(100) HfZr2Si2 surface (No. 127), terminated by half a plane of Hf, with Si beneath | r²SCAN | tensile surface stress averaged over directions 1.6 N/m